Relaxed structures from a DFT study of Hf on Si's site at the perfect 60° dislocation in Si (Fd-3m)

They can include metastable forms and reference structures, such as a clean host or a free molecule. Learned potentials proposed many of the starting structures, and made any amorphous part.

The defect in the dipole's cell (HfSi575), relaxed in r2SCAN:
576
Lattice="18.2425 -18.9558 -1.0481 21.6862 18.9558 0.6063 0 0 15.3992" pbc="T T T"
Si 25.961 0.384 -0.253
Si 23.815 -0.429 -0.186
Si 17.626 -2.763 -0.063
Si 19.82 -16.201 0.013
Si 22.107 -15.403 0.025
Si 22.261 -5.93 0.049
Si 15.476 -3.599 0.007
Si 22.105 -3.564 -0.034
Si 24.321 -2.761 -0.014
Si 15.476 -15.432 0.07
Si 15.637 -13.082 0.138
Si 22.274 -13.035 0.073
Si 17.843 -12.251 0.091
Si 24.548 -12.271 0.113
Si 17.891 -9.892 0.109
Si 24.595 -9.877 0.109
Si 20.102 -9.087 0.083
Si 13.499 -6.835 0.147
Si 20.049 -6.724 0.052
Si 26.844 -6.651 0.122
Si 15.641 -5.952 0.088
Si 29.104 -3.291 0.134
Si 11.297 -3.18 0.144
Si 13.541 -9.153 0.178
Si 26.851 -9.075 0.169
Si 29.094 -5.749 0.185
Si 11.341 -9.886 0.346
Si 10.89 -0.931 0.331
Si 31.542 -2.604 0.375
Si 9.128 -6.145 0.482
Si 38.79 -0.424 0.519
Si 32.207 -0.279 0.47
Si 34.495 0.399 0.542
Si 6.914 -6.788 0.602
Si 9.143 -3.859 0.589
Si 34.943 2.734 0.731
Si 4.989 -2.747 0.757
Si 30.813 3.834 0.898
Si 33.03 6.763 0.888
Si 5.433 -0.411 0.972
Si 7.707 0.31 1.04
Si 1.141 0.412 0.977
Si 30.815 6.121 1.019
Si 8.4 2.619 1.135
Si 28.603 9.861 1.136
Si 10.842 3.29 1.341
Si 10.842 5.744 1.296
Si 26.462 6.775 1.297
Si 13.087 9.063 1.314
Si 26.411 9.106 1.283
Si 24.302 13.066 1.346
Si 28.689 3.09 1.369
Si 24.49 3.56 1.438
Si 17.678 5.912 1.427
Si 24.311 5.916 1.367
Si 13.094 6.636 1.357
Si 19.89 6.708 1.421
Si 19.837 9.072 1.397
Si 15.343 9.866 1.374
Si 22.049 9.874 1.369
Si 22.096 12.235 1.395
Si 15.388 12.262 1.377
Si 17.663 13.024 1.416
Si 24.456 15.418 1.42
Si 15.622 2.725 1.49
Si 22.326 2.742 1.515
Si 17.831 3.546 1.506
Si 17.828 15.393 1.468
Si 20.115 16.188 1.48
Si 13.972 -0.458 1.673
Si 20.533 -0.417 1.715
Si 16.111 0.387 1.659
Si 22.711 0.4 1.726
Si 29.232 0.79 1.658
Si 27.239 -0.32 1.79
Si 18.755 -3.569 1.879
Si 25.549 -3.507 1.948
Si 14.375 -2.808 1.926
Si 20.939 -2.764 1.867
Si 16.518 -16.238 1.974
Si 18.756 -15.401 1.951
Si 18.93 -13.041 2.005
Si 21.169 -12.24 1.999
Si 21.22 -9.872 2.008
Si 16.8 -9.095 2.04
Si 23.458 -9.083 2.024
Si 16.739 -6.743 2.014
Si 23.421 -6.704 1.987
Si 18.923 -5.929 1.968
Si 25.657 -5.89 2.025
Si 12.363 -3.908 2.047
Si 27.8 -2.638 2.01
Si 14.591 -12.254 2.074
Si 14.618 -9.919 2.099
Si 27.976 -9.921 2.112
Si 30.231 -6.615 2.136
Si 12.436 -6.19 2.124
Si 10.239 -9.164 2.308
Si 32.521 -5.875 2.253
Si 32.646 -3.487 2.294
Si 10.23 -6.863 2.368
Si 34.992 -2.76 2.36
Si 5.865 -5.965 2.549
Si 8.123 -2.953 2.548
Si 35.509 -0.43 2.456
Si 37.774 0.379 2.469
Si 31.389 0.694 2.455
Si 5.936 -3.638 2.649
Si 33.991 3.632 2.685
Si 10.842 -0.898 2.776
Si 31.79 2.971 2.786
Si 34.075 5.957 2.785
Si 2.186 -0.397 2.903
Si 4.475 0.405 2.94
Si 8.564 -0.67 2.961
Si 4.953 2.742 2.997
Si 29.718 6.831 2.981
Si 29.699 9.133 3.037
Si 7.3 3.464 3.062
Si 7.421 5.856 3.095
Si 27.555 6.037 3.224
Si 9.71 6.599 3.198
Si 11.964 9.906 3.221
Si 25.317 9.918 3.203
Si 25.348 12.25 3.249
Si 12.148 2.625 3.32
Si 27.634 3.71 3.349
Si 14.286 5.878 3.302
Si 21.013 5.913 3.348
Si 16.52 6.693 3.339
Si 23.201 6.716 3.295
Si 16.481 9.074 3.307
Si 23.142 9.073 3.281
Si 18.72 9.861 3.321
Si 18.771 12.229 3.337
Si 21.012 13.029 3.33
Si 18.998 2.747 3.447
Si 25.554 2.779 3.397
Si 14.395 3.495 3.379
Si 21.185 3.555 3.425
Si 21.187 15.39 3.393
Si 23.43 16.222 3.372
Si 12.686 0.305 3.501
Si 17.219 -0.424 3.624
Si 19.382 0.399 3.613
Si 23.899 -0.403 3.68
Si 26.059 0.468 3.66
Si 22.107 -3.56 3.814
Si 17.634 -2.767 3.794
Si 24.321 -2.747 3.837
Si 19.823 -16.199 3.865
Si 15.48 -15.431 3.915
Si 22.105 -15.396 3.874
Si 22.274 -13.03 3.923
Si 17.847 -12.252 3.941
Si 20.103 -9.086 3.932
Si 20.05 -6.722 3.898
Si 15.642 -5.956 3.943
Si 22.263 -5.926 3.898
Si 15.488 -3.601 3.852
Si 11.22 -2.998 3.856
Si 15.639 -13.076 3.98
Si 24.547 -12.267 3.96
Si 17.892 -9.891 3.958
Si 24.595 -9.875 3.958
Si 26.851 -9.076 4.018
Si 26.844 -6.651 3.974
Si 29.099 -5.767 4.039
Si 29.096 -3.318 3.994
Si 13.548 -9.18 4.057
Si 13.514 -6.87 4.052
Si 11.341 -9.901 4.201
Si 31.532 -2.65 4.219
Si 9.137 -6.096 4.32
Si 6.922 -6.753 4.444
Si 9.135 -3.797 4.412
Si 38.807 -0.432 4.382
Si 32.182 -0.339 4.356
Si 34.482 0.4 4.387
Si 5.012 -2.748 4.622
Si 34.941 2.738 4.581
Si 33.023 6.748 4.743
Si 1.134 0.416 4.827
Si 30.81 3.795 4.78
Si 5.53 -0.423 4.863
Si 30.808 6.091 4.867
Si 7.876 0.289 4.978
Si 8.432 2.625 4.995
Si 28.6 9.896 4.982
Si 26.425 6.859 5.107
Si 26.395 9.169 5.113
Si 10.857 3.298 5.2
Si 10.849 5.748 5.151
Si 24.298 5.939 5.222
Si 13.099 6.637 5.209
Si 13.09 9.063 5.166
Si 19.836 9.073 5.245
Si 15.346 9.861 5.227
Si 22.05 9.875 5.215
Si 22.097 12.237 5.244
Si 15.393 12.253 5.232
Si 24.307 13.064 5.198
Si 15.611 2.726 5.334
Si 28.724 2.974 5.292
Si 24.443 3.584 5.306
Si 17.674 5.91 5.276
Si 19.887 6.707 5.269
Si 17.667 13.015 5.269
Si 17.837 15.381 5.325
Si 24.47 15.419 5.279
Si 20.118 16.183 5.332
Si 22.296 2.751 5.368
Si 17.827 3.542 5.351
Si 13.838 -0.502 5.494
Si 16.003 0.377 5.49
Si 22.697 0.407 5.543
Si 20.537 -0.417 5.551
Si 27.251 -0.324 5.65
Si 18.759 -3.573 5.732
Si 20.94 -2.763 5.716
Si 16.52 -16.234 5.824
Si 18.759 -15.403 5.803
Si 23.417 -6.706 5.837
Si 18.93 -5.931 5.819
Si 12.291 -3.736 5.81
Si 25.54 -3.509 5.797
Si 14.377 -2.81 5.763
Si 18.931 -13.042 5.858
Si 14.601 -12.274 5.928
Si 21.169 -12.242 5.852
Si 21.219 -9.873 5.859
Si 16.804 -9.095 5.89
Si 23.457 -9.086 5.875
Si 16.747 -6.741 5.864
Si 12.388 -6.061 5.94
Si 25.652 -5.892 5.877
Si 27.788 -2.641 5.857
Si 14.633 -9.948 5.959
Si 27.976 -9.918 5.963
Si 30.233 -6.618 5.992
Si 10.243 -9.141 6.147
Si 32.523 -5.879 6.106
Si 10.222 -6.839 6.207
Si 32.648 -3.491 6.152
Si 34.995 -2.762 6.208
Si 35.502 -0.43 6.306
Si 37.775 0.381 6.318
Si 31.381 0.659 6.295
Si 5.881 -5.954 6.406
Si 8.186 -2.949 6.421
Si 29.093 0.883 6.395
Si 5.981 -3.625 6.514
Si 34.009 3.628 6.547
Si 31.82 2.947 6.645
Si 34.08 5.954 6.636
Si 2.163 -0.397 6.742
Si 4.434 0.415 6.754
Si 4.949 2.746 6.841
Si 29.71 6.859 6.811
Si 8.768 -0.725 6.918
Si 7.298 3.478 6.903
Si 7.419 5.865 6.94
Si 29.702 9.157 6.874
Si 27.504 6.182 7.03
Si 9.709 6.604 7.047
Si 27.57 3.9 7.079
Si 23.193 6.733 7.148
Si 23.14 9.086 7.134
Si 11.965 9.904 7.074
Si 25.318 9.929 7.062
Si 25.358 12.26 7.105
Si 12.154 2.594 7.179
Si 25.561 2.793 7.225
Si 14.396 3.485 7.233
Si 14.285 5.87 7.156
Si 21.009 5.918 7.199
Si 16.52 6.688 7.192
Si 16.481 9.069 7.161
Si 18.721 9.857 7.174
Si 18.77 12.225 7.193
Si 21.01 13.024 7.182
Si 21.18 15.385 7.247
Si 23.417 16.219 7.219
Si 18.987 2.748 7.298
Si 21.168 3.559 7.279
Si 17.204 -0.421 7.438
Si 12.753 0.28 7.425
Si 19.374 0.399 7.439
Si 23.814 -0.403 7.501
Si 25.955 0.441 7.468
Si 17.624 -2.762 7.636
Si 19.821 -16.204 7.721
Si 22.107 -15.404 7.729
Si 22.26 -5.926 7.749
Si 15.476 -3.597 7.706
Si 22.104 -3.561 7.663
Si 24.311 -2.739 7.682
Si 15.491 -15.434 7.772
Si 15.642 -13.082 7.839
Si 22.274 -13.036 7.776
Si 17.846 -12.251 7.792
Si 24.548 -12.272 7.814
Si 17.892 -9.891 7.809
Si 24.595 -9.877 7.81
Si 20.103 -9.086 7.783
Si 13.501 -6.83 7.846
Si 20.049 -6.723 7.751
Si 26.843 -6.649 7.824
Si 15.642 -5.949 7.787
Si 29.096 -3.305 7.842
Si 11.299 -3.176 7.843
Si 13.544 -9.148 7.876
Si 26.851 -9.076 7.869
Si 29.096 -5.759 7.889
Si 11.345 -9.875 8.043
Si 10.892 -0.928 8.031
Si 31.537 -2.633 8.069
Si 9.129 -6.138 8.182
Si 38.791 -0.427 8.249
Si 32.214 -0.322 8.218
Si 6.914 -6.776 8.301
Si 9.144 -3.853 8.288
Si 34.496 0.396 8.25
Si 34.962 2.73 8.434
Si 4.99 -2.748 8.459
Si 30.799 3.856 8.592
Si 33.032 6.776 8.581
Si 5.434 -0.413 8.673
Si 7.708 0.309 8.741
Si 1.143 0.409 8.693
Si 30.816 6.14 8.694
Si 8.4 2.618 8.835
Si 28.597 9.876 8.834
Si 29.034 0.936 8.855
Si 28.633 3.19 8.979
Si 10.843 3.289 9.041
Si 10.843 5.743 8.996
Si 26.416 6.86 8.982
Si 13.089 9.058 9.017
Si 26.388 9.167 8.98
Si 24.304 13.062 9.05
Si 24.443 3.587 9.135
Si 17.679 5.913 9.129
Si 24.29 5.941 9.07
Si 13.096 6.633 9.059
Si 19.891 6.709 9.123
Si 19.838 9.072 9.099
Si 15.345 9.862 9.08
Si 22.05 9.876 9.07
Si 22.097 12.235 9.096
Si 15.39 12.257 9.089
Si 17.665 13.02 9.124
Si 24.458 15.415 9.123
Si 15.624 2.726 9.192
Si 22.295 2.751 9.215
Si 17.832 3.548 9.208
Si 17.828 15.389 9.186
Si 20.115 16.186 9.189
Si 13.974 -0.456 9.375
Si 20.51 -0.417 9.404
Si 27.172 -0.295 9.414
Si 16.113 0.389 9.361
Si 22.674 0.407 9.398
Si 18.753 -3.57 9.578
Si 25.541 -3.496 9.64
Si 14.377 -2.806 9.627
Si 20.935 -2.762 9.564
Si 16.509 -16.24 9.686
Si 18.75 -15.403 9.656
Si 18.927 -13.042 9.708
Si 21.166 -12.24 9.701
Si 21.219 -9.872 9.708
Si 16.797 -9.098 9.738
Si 23.457 -9.082 9.724
Si 16.738 -6.745 9.713
Si 23.419 -6.702 9.685
Si 18.921 -5.93 9.667
Si 25.653 -5.883 9.724
Si 12.365 -3.904 9.747
Si 27.782 -2.606 9.696
Si 14.581 -12.261 9.77
Si 14.614 -9.924 9.797
Si 27.975 -9.923 9.812
Si 30.228 -6.62 9.84
Si 12.439 -6.185 9.824
Si 10.243 -9.155 10.005
Si 32.513 -5.869 9.96
Si 32.623 -3.477 10.015
Si 31.133 0.713 10.029
Si 10.233 -6.856 10.067
Si 34.972 -2.754 10.067
Si 8.125 -2.952 10.249
Si 35.445 -0.417 10.199
Si 37.736 0.381 10.186
Si 5.866 -5.965 10.253
Si 5.938 -3.638 10.351
Si 31.774 2.94 10.442
Si 33.974 3.613 10.37
Si 10.845 -0.898 10.477
Si 34.064 5.944 10.474
Si 2.193 -0.402 10.611
Si 4.48 0.403 10.643
Si 8.567 -0.67 10.661
Si 4.954 2.741 10.699
Si 29.724 6.846 10.663
Si 29.703 9.145 10.729
Si 7.301 3.463 10.762
Si 7.421 5.855 10.795
Si 27.589 3.839 10.947
Si 27.531 6.133 10.879
Si 9.71 6.598 10.898
Si 11.963 9.902 10.921
Si 25.314 9.926 10.924
Si 12.15 2.624 11.021
Si 14.287 5.877 11.005
Si 16.522 6.691 11.043
Si 23.196 6.727 11.003
Si 16.483 9.071 11.012
Si 23.14 9.081 10.988
Si 18.722 9.858 11.025
Si 18.774 12.226 11.043
Si 25.348 12.254 10.962
Si 21.015 13.026 11.034
Si 25.551 2.805 11.063
Si 14.397 3.494 11.081
Si 21.181 3.558 11.133
Si 21.011 5.916 11.054
Si 21.19 15.386 11.099
Si 23.433 16.217 11.077
Si 12.688 0.305 11.203
Si 18.997 2.748 11.155
Si 17.223 -0.423 11.329
Si 23.867 -0.396 11.332
Si 19.387 0.401 11.317
Si 26.01 0.476 11.295
Si 22.108 -3.557 11.51
Si 17.636 -2.766 11.494
Si 24.321 -2.738 11.534
Si 19.821 -16.199 11.566
Si 15.446 -15.437 11.617
Si 22.103 -15.397 11.575
Si 22.272 -13.031 11.623
Si 17.835 -12.255 11.641
Si 20.099 -9.088 11.632
Si 20.048 -6.723 11.597
Si 15.644 -5.954 11.643
Si 22.261 -5.925 11.596
Si 15.489 -3.6 11.552
Si 11.221 -2.998 11.558
Si 15.624 -13.082 11.68
Si 24.545 -12.269 11.66
Si 17.887 -9.894 11.657
Si 24.592 -9.877 11.657
Si 26.847 -9.077 11.716
Si 26.835 -6.654 11.673
Si 29.084 -5.765 11.732
Si 29.075 -3.318 11.68
Si 13.55 -9.177 11.755
Si 13.516 -6.868 11.751
Si 11.347 -9.898 11.896
Si 31.479 -2.603 11.918
Si 9.139 -6.097 12.021
Si 6.925 -6.758 12.147
Si 9.136 -3.799 12.114
Si 38.798 -0.43 12.081
Si 31.907 -0.237 12.065
Si 34.306 0.419 12.087
Si 5.015 -2.75 12.325
Si 34.897 2.732 12.285
Si 30.833 3.802 12.432
Si 33.031 6.753 12.434
Si 1.129 0.416 12.525
Si 30.823 6.091 12.538
Si 5.537 -0.425 12.564
Si 7.88 0.288 12.679
Si 8.434 2.625 12.696
Si 28.754 2.894 12.672
Si 28.606 9.888 12.683
Si 26.438 6.841 12.819
Si 26.404 9.157 12.832
Si 10.858 3.298 12.9
Si 10.848 5.748 12.85
Si 24.304 5.941 12.924
Si 13.099 6.637 12.909
Si 13.089 9.063 12.867
Si 15.344 9.864 12.928
Si 22.051 9.874 12.923
Si 22.099 12.235 12.949
Si 15.389 12.259 12.935
Si 24.309 13.06 12.91
Si 15.612 2.724 13.039
Si 24.464 3.587 12.989
Si 17.675 5.907 12.98
Si 19.889 6.705 12.976
Si 19.838 9.07 12.951
Si 17.664 13.019 12.969
Si 17.828 15.385 13.025
Si 24.474 15.415 12.986
Si 20.113 16.184 13.031
Si 22.313 2.753 13.072
Si 17.828 3.54 13.058
Si 13.841 -0.504 13.196
Si 27.188 -0.37 13.175
Si 16.007 0.376 13.194
Si 22.719 0.409 13.233
Si 20.553 -0.415 13.257
Si 18.761 -3.573 13.432
Si 20.945 -2.763 13.416
Si 16.502 -16.235 13.519
Si 18.746 -15.405 13.499
Si 23.411 -6.715 13.535
Si 18.93 -5.932 13.519
Si 12.291 -3.74 13.511
Si 25.539 -3.521 13.492
Si 14.377 -2.812 13.464
Si 27.771 -2.646 13.544
Si 18.923 -13.045 13.555
Si 14.583 -12.284 13.629
Si 21.163 -12.245 13.55
Si 21.214 -9.878 13.558
Si 16.799 -9.1 13.59
Si 23.452 -9.092 13.574
Si 16.746 -6.744 13.564
Si 12.388 -6.065 13.64
Si 25.642 -5.903 13.578
Si 14.626 -9.956 13.658
Si 27.975 -9.916 13.661
Si 30.227 -6.61 13.686
Si 10.245 -9.15 13.846
Si 32.513 -5.857 13.799
Si 32.626 -3.462 13.84
Si 10.222 -6.846 13.907
Si 34.977 -2.748 13.9
Si 35.443 -0.409 13.967
Si 37.737 0.385 13.997
Si 5.883 -5.96 14.108
Si 8.186 -2.952 14.122
Si 31.024 0.667 14.096
Si 5.982 -3.63 14.215
Si 31.749 2.896 14.332
Si 33.946 3.606 14.251
Si 34.06 5.934 14.335
Si 2.167 -0.396 14.434
Si 4.436 0.416 14.45
Si 4.951 2.747 14.539
Si 29.752 6.836 14.505
Si 8.767 -0.728 14.619
Hf 28.466 1.282 14.648
Si 7.299 3.479 14.602
Si 7.419 5.866 14.639
Si 29.706 9.14 14.574
Si 27.658 3.82 14.748
Si 27.563 6.122 14.722
Si 9.709 6.606 14.746
Si 23.146 9.079 14.839
Si 11.963 9.91 14.771
Si 25.329 9.907 14.78
Si 25.364 12.245 14.815
Si 12.152 2.593 14.879
Si 25.596 2.769 14.898
Si 14.393 3.484 14.933
Si 14.283 5.87 14.856
Si 21.018 5.912 14.904
Si 16.518 6.688 14.891
Si 23.204 6.724 14.854
Si 16.48 9.068 14.859
Si 18.718 9.857 14.874
Si 18.769 12.225 14.89
Si 21.009 13.024 14.882
Si 21.18 15.385 14.943
Si 23.417 16.222 14.917
Si 18.997 2.746 15.002
Si 21.184 3.551 14.984
Si 17.215 -0.421 15.141
Si 12.75 0.278 15.125
Si 19.391 0.398 15.146
